Calculated properties

With PBEsol, we obtain for B2NP (I-42d) an electron effective mass of 0.33 m₀.